Calculations on O on N's site next to a vacancy of N in BN [F-43m] (charge +1, spin 1/2, about Cs symmetry, nucleus: B with 3 N at 1.54 to 1.61 Å and 1 B at 1.93 Å, 1.93 Å from the atom with the most spin) with r2SCAN on HSE06 geometries (remark: this charge is never the stable one) yield an e²qQ/h for ¹¹B of 0.75 MHz and a Voronoi atomic spin population ρ of 0.170 electrons.